DFT results

compound & symmetry & case & theory & remark & result \\
\hline
wurtzite AlN & P63mc & Sc on Al's site next to a vacancy of Al, net spin 2 μB at charge -1 and 1 μB at charge -2 & DFT-r2SCAN & such values missed their lab check & relaxation energy (charge -1, from the geometry of charge -2) 0.57 eV; Huang Rhys factor (charge -1, from the geometry of charge -2) 9.3; effective phonon energy (charge -1, along the -1/-2 configuration coordinate) 49 meV; relaxation energy (charge -2, from the geometry of charge -1) 0.54 eV; Huang Rhys factor (charge -2, from the geometry of charge -1) 8.6; effective phonon energy (charge -2, along the -1/-2 configuration coordinate) 50 meV \\
hydroxylated (0001) surface of hexagonal La2O3 with 10.0 OH groups per nm² & - & surface O atom (bonded to 2 La, and to Al of the adsorbate; 0.1 Å below the adsorbate-free surface's top heavy atom; one of 2 alike) beside the adsorbed product of the step O-H* + O-AlMeCl* → (O)2AlCl* + CH4 (earlier: AlMe2Cl monomer binds at O-H and loses Me as CH4), surface coverage 0.83 nm⁻² & r²SCAN ΔSCF on r²SCAN+rVV10 geometries & its lab check passed, but had no case like this; one of several forms of this termination; the surface is metastable, as it has a lower form; the substrate's O line converged slowly; the product may have lower forms; a little less sure, as it converged slowly & core-level O 1s binding-energy shift (relative to the substrate's own line) 0.42 eV; final-state (screening) part of the O 1s shift (relative to the substrate's own line) 0.65 eV \\
substitutional Ru at the Si site 2.6 Å below the Si/Ti-terminated Ti5Si3(0001) surface & - & - & BEEF-vdW on rescaled rev-vdW-DF2 geometries & the same calculation in rev-vdW-DF2 missed its lab check on pure metals; run without spin, though it may be magnetic & substitution energy (Ru taken from solid Ru, Si returned to solid Si) 1.32 eV \\
hydroxylated (010) surface of β-Ga2O3 with OH densities of 5.8 nm⁻² (terminal) and 5.8 nm⁻² (bridging) & - & O atom (in CH3O; bonded to C, and to Ga of the surface; accepting an H bond from O) of the adsorbed product of the step OH* + MeOH → OMe* + H2O, surface coverage 0.73 nm⁻² & HSE06 ΔSCF on r²SCAN+rVV10 geometries & not checked against measurements; the product may have lower forms & core-level O 1s binding-energy shift (relative to O bonded to H and C in gaseous MeOH) -2.91 eV \\